Computed values

crystal & space group & system & theory & remark & largest atomic spin magnetic moment [μB] \\
\hline
Na2Ga2O2SSe & Pm & Pb substituting for Na (4-fold site), 1 in 8 & r2SCAN meta-GGA & doubtful: differences from other cells or methods may come from unequal k-meshes, smearings or other settings & 0.274 \\
HgMnF6 & R-3 & neutral Mn vacancy, 32-atom cell & r2SCAN meta-GGA & - & 2.517 \\